{"compound": "Ga dangling bond back-bonded to three N atoms near the HfO2/GaN(0001) interface", "system": "0.7 Å into the GaN from interface 1, the Ga face, (0001), of GaN against HfO2, total charge 0, reaction: Ga-H + H2O → Ga-OH + H2", "method": "HISS", "remark": "one path at one site in one model; not checked against measurements", "reactant-state energy measured from the neutral passivated site and a gas-phase H2O molecule at infinite separation [eV]": -0.09, "saddle-point energy measured from the neutral passivated site and a gas-phase H2O molecule at infinite separation [eV]": 1.38, "product-state energy referenced to the isolated neutral passivated defect and gaseous H2O [eV]": -0.11}